Q: What does rev-vdW-DF2 give for an adatom of Sb on free-standing monolayer 1T-HfS2 (remark: such values missed their lab check)?
A: The trap level Et − Ev (+2/+1) is 0.40 eV, the trap depth Ec − Et (+2/+1) is 0.82 eV, the absolute (+2/+1) transition level (vacuum level = 0) is -6.12 eV, the trap level Et − Ev (+1/0) is 0.76 eV, the trap depth Ec − Et (+1/0) is 0.46 eV and the absolute (+1/0) transition level (vacuum level = 0) is -5.75 eV.

Q: What does HSE06 hybrid DFT give for a Sn substitutional on Mo in 2H-molybdenum disulfide?
A: The trap level Et − Ev (0/-1) is 0.33 eV, the trap depth Ec − Et (0/-1) is 1.12 eV, the trap level Et − Ev (-1/-2) is 0.95 eV and the trap depth Ec − Et (-1/-2) is 0.50 eV.

Q: What does r2SCAN meta-GGA give for a Tc substitutional on Ga in zinc-blende gallium phosphide [F-43m, cubic] (net spin 1 μB at charge +1 and 0 μB at charge 0) (remark: this method missed its lab check)?
A: The trap level Et − Ev (+1/0) is 0.07 eV and the trap depth Ec − Et (+1/0) is 1.78 eV.

Task: estimate the r2SCAN meta-GGA result for a F interstitial defect in monoclinic zirconia [P21/c, monoclinic] (net spin 1 μB at charge 0 and 0 μB at charge -1, in a metastable form at charge 0) (remark: this method missed its lab check).
Answer: trap level Et − Ev (0/-1) 0.58 eV and trap depth Ec − Et (0/-1) 3.57 eV

Task: estimate the HSE06 hybrid DFT result for Se on O's site in InGaZnO4 [P2/m] (with its cations ordered, on the O site with 2 Ga + 2 Zn neighbours at a mean 2.03 Å, net spin 1 μB at charge +3 and 0 μB at charge +2, in a metastable form at charge +3) (remark: one charge is never the lowest (negative U); one charge would lose its carrier to a band).
Answer: trap level Et − Ev (+3/+2) -0.07 eV and trap depth Ec − Et (+3/+2) 3.09 eV

Q: What does HSE06 hybrid DFT give for free-standing 1T-HfSe2 monolayer with an Hf interstitial inside the layer (remark: a shallow level, mostly set by the cell's size; depends on the cell's size; the same atoms are lower as another defect; such values missed their lab check)?
A: The trap level Et − Ev (+1/0) is 1.16 eV, the trap depth Ec − Et (+1/0) is 0.20 eV and the absolute (+1/0) transition level (vacuum level = 0) is -4.98 eV.

Task: estimate the rev-vdW-DF2 result for substitutional vanadium (V_W) in free-standing ML 2H-WS2 at 4% tensile biaxial strain (remark: such values missed their lab check).
Answer: trap level Et − Ev (0/-1) 0.49 eV, trap depth Ec − Et (0/-1) 0.52 eV and absolute (0/-1) transition level (vacuum level = 0) -5.25 eV

Task: estimate the r²SCAN+rVV10 + spin-orbit coupling result for O substituting for an inner N atom in freestanding single-layer MoSi2N4 (remark: a shallow level, mostly set by the cell's size; depends on the cell's size; such values missed their lab check).
Answer: trap level Et − Ev (+1/0) 1.48 eV, trap depth Ec − Et (+1/0) 0.42 eV and absolute (+1/0) transition level (vacuum level = 0) -3.99 eV

Task: estimate the HSE06 hybrid DFT result for Mg on Si's site next to Sn on Si's site in alpha-quartz SiO2 [P3221] (net spin 1 μB at charge +1 and 0 μB at charge 0) (remark: it has rearranged away from the named sites; the same atoms are lower as another defect).
Answer: trap level Et − Ev (+1/0) 1.61 eV and trap depth Ec − Et (+1/0) 6.21 eV

Q: What does HSE06 hybrid DFT give for S on Si's site in diamond cubic Si [Fd-3m] (net spin 1 μB at charge +1 and 0 μB at charge 0)?
A: The trap level Et − Ev (+1/0) is 0.90 eV and the trap depth Ec − Et (+1/0) is 0.23 eV.
In experiments on Si (Fd-3m), the defect level below the conduction band is 0.37 eV (single crystal, for S, donor, singly ionized S center, infrared absorption) and the defect level below the conduction band is 0.61 eV (single crystal, for S, donor, singly ionized S center, infrared absorption).

Q: What does r²SCAN with HSE06 band edges + a hydrogenic model with r²SCAN's band mass give for a Zr substitutional on Ga in α-gallium oxide (remark: less sure for a partly filled d or f shell; the host's gap may be too narrow; this method missed its lab check)?
A: The trap level Et − Ev (+1/0) is 4.62 eV and the trap depth Ec − Et (+1/0) is 0.02 eV.

Q: What does HSE06 hybrid DFT give for a Pd substitutional on Si in alpha-silicon nitride (on the 6c site with 4 N neighbours at a mean 1.74 Å) (remark: less sure for a partly filled d or f shell; a charge may not be stable; the host's gap may be too narrow)?
A: The trap level Et − Ev (-2/-3) is 4.46 eV, the trap depth Ec − Et (-2/-3) is 1.68 eV, the trap level Et − Ev (-3/-4) is 4.59 eV and the trap depth Ec − Et (-3/-4) is 1.54 eV.

Q: What does r²SCAN with HSE06 band edges give for a H substitutional on Se in zinc-blende ZnSe (remark: the host's gap may be too narrow; this method missed its lab check)?
A: The trap level Et − Ev (+1/-1) is 1.94 eV and the trap depth Ec − Et (+1/-1) is 0.48 eV.

Task: estimate the HSE06 hybrid DFT result for O interstitial in amorphous In-Zn-O (In:Zn = 1:1) (at a site where it rests at charge 0 as a peroxide ion, with O bonded to Zn at 2.12 Å, In at 2.19 Å, and O bonded to In at 2.25 Å, In at 2.34 Å, In at 2.55 Å) (remark: a learned potential made the glass; not checked against measurements, and a related check on crystals missed; one site in one model; includes a lasting rearrangement of the glass).
Answer: trap level Et − Ev (0/-2) 1.56 eV

Task: estimate the r²SCAN+rVV10 + spin-orbit coupling result for O2 on S's site in free-standing monolayer 1T-ZrS2 (remark: the same atoms are lower as another defect; one charge is never the lowest in HSE06 (negative U); such values missed their lab check).
Answer: trap level Et − Ev (+2/+1) -0.12 eV, trap depth Ec − Et (+2/+1) 1.61 eV, absolute (+2/+1) transition level (vacuum level = 0) -6.88 eV, trap level Et − Ev (+1/0) -0.51 eV, trap depth Ec − Et (+1/0) 2.01 eV and absolute (+1/0) transition level (vacuum level = 0) -7.27 eV

Q: What does HISS give for a H interstitial defect in α-alumina [R-3c, rhombohedral] (net spin 1 μB at charge 0 and 0 μB at charge -1) (remark: one charge is never the lowest (negative U); this method missed its lab check)?
A: The trap level Et − Ev (0/-1) is 5.57 eV and the trap depth Ec − Et (0/-1) is 3.88 eV.

Q: What does r²SCAN+rVV10 + spin-orbit coupling give for Pb on Se's site in free-standing monolayer 2H-WSe2 (remark: such values missed their lab check)?
A: The trap level Et − Ev (+1/0) is -0.09 eV, the trap depth Ec − Et (+1/0) is 1.50 eV, the absolute (+1/0) transition level (vacuum level = 0) is -5.18 eV, the trap level Et − Ev (0/-1) is 0.93 eV, the trap depth Ec − Et (0/-1) is 0.48 eV and the absolute (0/-1) transition level (vacuum level = 0) is -4.16 eV.

Task: estimate the HSE06 hybrid DFT result for Te-substitutional Hf in freestanding ML 2H-MoTe2 (remark: such values missed their lab check).
Answer: trap level Et − Ev (+1/0) 0.12 eV, trap depth Ec − Et (+1/0) 1.44 eV and absolute (+1/0) transition level (vacuum level = 0) -5.09 eV

Q: What does r²SCAN with HSE06 band edges + a polaron self-interaction correction give for a Be substitutional on Al in magnesium aluminate spinel (remark: the host's gap may be too narrow; this method missed its lab check)?
A: The trap level Et − Ev (0/-1) is 2.33 eV and the trap depth Ec − Et (0/-1) is 4.85 eV.

Q: What does DD-RSH-CAM give for interstitial Zn in Pb2ZrTiO6 [R3m] (remark: a lower state may be missing; this method missed its lab check)?
A: The trap level Et − Ev (+2/+1) is 3.16 eV and the trap depth Ec − Et (+2/+1) is 1.23 eV.

Q: What does HISS give for Ta on a lattice site in germanium-I (net spin 1 μB at charge 0 and 2 μB at charge -1) (remark: this method missed its lab check)?
A: The trap level Et − Ev (0/-1) is 0.48 eV and the trap depth Ec − Et (0/-1) is 0.58 eV.

Task: estimate the DD-RSH-CAM result for a Mo substitutional on As in alpha-arsenic triselenide (on the 4e site with 3 Se neighbours at a mean 2.43 Å) (remark: a lower state may be missing; less sure for a partly filled d or f shell; a charge may not be stable).
Answer: trap level Et − Ev (+2/+1) 0.05 eV and trap depth Ec − Et (+2/+1) 2.14 eV

Q: What does r²SCAN with HSE06 band edges give for Pd on Ga's site in zinc-blende GaAs [F-43m] (remark: spin-orbit coupling matters here, and is left out; may be too deep; less sure for a partly filled d or f shell; a charge may not be stable; a lower state may be missing)?
A: The trap level Et − Ev (-1/-2) is 1.19 eV and the trap depth Ec − Et (-1/-2) is 0.16 eV.

Q: What does r²SCAN with HSE06 band edges give for interstitial Fe in 4H-SiC [P63mc] (remark: a lower state may be missing; less sure for a partly filled d or f shell; the host's gap may be too narrow)?
A: The trap level Et − Ev (+2/+1) is 1.31 eV, the trap depth Ec − Et (+2/+1) is 1.82 eV, the trap level Et − Ev (+1/0) is 1.68 eV, the trap depth Ec − Et (+1/0) is 1.45 eV, the trap level Et − Ev (0/-1) is 2.44 eV and the trap depth Ec − Et (0/-1) is 0.70 eV.

Q: What does HSE06 hybrid DFT give for a Ce substitutional on La in hexagonal lanthanum oxide [P-3m1, trigonal] (remark: less sure for a partly filled d or f shell; r2SCAN misplaces the host's 4f levels; the host's gap may be too narrow; not checked against measurements)?
A: The trap level Et − Ev (+1/0) is 2.76 eV, the trap depth Ec − Et (+1/0) is 2.51 eV, the trap level Et − Ev (0/-1) is 5.07 eV and the trap depth Ec − Et (0/-1) is 0.20 eV.

Task: estimate the r²SCAN with HSE06 band edges result for Pt on Ti's site in anatase TiO2 [I41/amd] (remark: spin-orbit coupling matters here, and is left out; less sure for a partly filled d or f shell; the host's gap is unsure).
Answer: trap level Et − Ev (+3/+2) 0.76 eV, trap depth Ec − Et (+3/+2) 2.88 eV, trap level Et − Ev (0/-2) 3.27 eV and trap depth Ec − Et (0/-2) 0.36 eV

Q: What does DD-RSH-CAM give for Gd on Ge's site in cristobalite-like GeSe2 [I-42d] (remark: this method missed its lab check; 4f levels left out)?
A: The trap level Et − Ev (+1/-1) is 0.88 eV and the trap depth Ec − Et (+1/-1) is 1.99 eV.

Q: What does r2SCAN meta-GGA give for Cd on Mg's site in MgO [Fm-3m] (in its lowest form at each charge) (remark: one charge would lose its carrier to a band; not checked against measurements)?
A: The trap level Et − Ev (+1/0) is -0.06 eV, the pressure coefficient of the (+1/0) transition level relative to the valence band maximum is 2 meV/GPa and the pressure dependence of the (+1/0) level depth below EC, d(EC − ET)/dP is 60 meV/GPa.

Task: estimate the r²SCAN+rVV10 result for Cu atom adsorbed on the surface of a freestanding 1T-PtSe2 monolayer (remark: such values missed their lab check).
Answer: trap level Et − Ev (+1/0) 0.74 eV, trap depth Ec − Et (+1/0) 0.83 eV, absolute (+1/0) transition level (vacuum level = 0) -5.21 eV, trap level Et − Ev (0/-1) 1.35 eV, trap depth Ec − Et (0/-1) 0.23 eV and absolute (0/-1) transition level (vacuum level = 0) -4.60 eV

Task: estimate the HSE06 hybrid DFT result for Nb on Ga's site in wurtzite GaN [P63mc] (net spin 1 μB at charge +1 and 2 μB at charge 0).
Answer: trap level Et − Ev (+1/0) 3.04 eV and trap depth Ec − Et (+1/0) 0.17 eV

Q: What does DD-RSH-CAM + a hydrogenic model with r²SCAN's band mass give for Ge on Y's site in YAl3N4 [Cm] (an ordered alloy) (remark: this method missed its lab check)?
A: The trap level Et − Ev (+1/0) is 4.23 eV and the trap depth Ec − Et (+1/0) is 0.04 eV.

Q: What does HSE06 hybrid DFT give for a Ba substitutional on Al in cubic aluminum arsenide (remark: not converged with the cell's size; not checked against measurements)?
A: The trap level Et − Ev (+1/0) is 0.70 eV and the trap depth Ec − Et (+1/0) is 1.39 eV.